DFT results

Formula  System  Theory  Remark  Result
Br2 + Zn(OH)(SH)(H2O)2 → SHBr + ZnBr(OH)(H2O)2 (in water)  1 M undissociated species in pure water, implicit solvent only  r2SCAN-D4/SMD//B3LYP-D4  checked against only a few measurements  Gibbs free energy change for the reaction at 25 °C -97.4 kJ/mol
zinc blende GeSi  interstitial Cr atom, ordered structure, charge state +1, 5 unpaired electrons, free-carrier scattering neglected, defect concentration 1 × 10²⁰ cm⁻³  PBEsol (partly with r2SCAN force constants) + T-matrix and Boltzmann transport  the same calculation in r2SCAN missed its lab check on dopants that give free carriers; leaves out scattering by the defect's spin or reorientation; the real, disordered material conducts heat much less well  average rate of phonon scattering by defects at 0.5 THz from bond-stiffness changes alone 0.0055 ns⁻¹; average rate of phonon scattering by defects at 1 THz from bond-stiffness changes alone 0.084 ns⁻¹; average rate of phonon scattering by defects at 1.5 THz from bond-stiffness changes alone 0.46 ns⁻¹; average rate of phonon scattering by defects at 2 THz from bond-stiffness changes alone 3.6 ns⁻¹; average rate of phonon scattering by defects at 3 THz from bond-stiffness changes alone 26 ns⁻¹; average rate of phonon scattering by defects at 4 THz from bond-stiffness changes alone 37 ns⁻¹